DFT-LDA predicts that Ga1 In1 S2 (Pm) has a calculated band gap of 0.82 eV. PBE+U gives Mn2 Mo1 O6 (P42/mnm) a total magnetic moment per atom of 0.89 μB/atom. r2SCAN meta-GGA gives β-iron monoboride ((001) biaxial strain, ε = -1.6%) a total magnetic moment per atom of 0.90 μB/atom. Experimentally, unstrained FeB (FeB type, Pnma) has a saturation moment per atom of 0.56 μB (bulk magnetic measurements). PET-OMat-S (machine-learned potential) gives Hg1 Se2 Zn1 (R3m) a mean atomic volume of 27.1 Å3/atom. PBE+D3 predicts that Cd1 Hg1 Se2 (P-4m2) has a mean atomic volume of 28.5 Å3/atom. HSE06@PBE gives Na2 O6 Pt1 (R-3) a calculated direct gap Eg,dir of 3.144 eV. CHGNet 0.3.0 (machine-learned potential) predicts that O5 Ti1 W1 (I4mm) (under 3 GPa) has a mean atomic volume of 17.2 Å3/atom. DFT (PBE) gives Ba3HfTi2O9 (P4/mmm) (+2% uniaxial strain along [001], other dimensions held) a mean NN distance of 2.200 Å, a shortest Hf–X distance (X in the first shell) of 2.047 Å and a longest Hf bond length in the first coordination shell of 2.177 Å. r2SCAN meta-GGA gives Nb2CAs MAX phase ((0001) biaxial strain, ε = +1.5%) a unit-cell edge length a of 3.394 Å, a c lattice constant of 11.73 Å, a mass density of 7.738 g/cm3, a mean NN distance of 2.357 Å, a shortest As–X distance (X in the first shell) of 2.682 Å and a longest As bond length in the first coordination shell of 2.682 Å. Measurements on unstrained Nb2CAs (MAX phase, P63/mmc) find a = 3.31, c = 11.9 Å. Measurements on unstrained Nb2CAs (P63/mmc) find a density of 8.025 g/cm³ (theoretical density from lattice parameters). MACE-MPA-0 (machine-learned potential) gives Fe5Co2 (C2/m) a bulk elastic modulus of 210 GPa. DFT (PBE) predicts that Al1 In3 P4 (P-43m) ((001) biaxial strain, ε = +1.2%) has a mean atomic volume of 25.3 Å3/atom. PET-OMAD-S (machine-learned potential) gives Al1 B2 N6 Sc3 (Amm2) (remark: doubtful: it includes the strain energy of another functional's geometry) an E_f of -0.78 eV/atom. DFT-LDA predicts that Ag1 Co2 Rh1 (P3m1) has a calculated band gap of 0.00 eV. PBE0 predicts that Hf2ZrTiO8 (C222) has a calculated band gap of 5.29 eV. DFT (PBE) predicts that Fe1 S4 Ta1 (Cmmm) ((001) biaxial strain, ε = -0.5%) has a total magnetic moment per atom of 0.00 μB/atom. r2SCAN meta-GGA predicts that a 2D form of Sb2 Se1 Te2 (uniaxial strain of +0.75% parallel to the shortest primitive vector) has a strain energy Es of 0.308 meV/atom and a 2D uniaxial stress σ (positive in tension) of 0.447 N/m.